DFT results

- Ti₅C₂N₃ [R3̄m, No. 166]: PET-MAD-S 1.6 (machine-learned potential) bulk elastic modulus 259 GPa